Crystal, Space group, System, Functional, WF [eV]
WCr, -, "(001) film, about 13 Å thick ({110} on the underlying cubic axes), with V for the outermost Cr", HSE06, 5.07
(10-10) La₃AuAl₃Si₂ surface, "P-62m, #189", 12.5 Å film, PBEsol, 2.45
(100) Ba₆Mg₂In surface, "Fmmm, #69", 12.1 Å film, HSE06, 2.53
(110) CrIrGa₂ surface, "Fm-3m, #225", 10.7 Å film, r²SCAN, 4.80